Hf5TiCr2N8 (I4/mmm) | PET-OMat-S (machine-learned potential) | E$_{form}$: -1.46 eV/atom
orthorhombic NaLiO (Pnma) | PBEsol | E$_{form}$: -1.52 eV/atom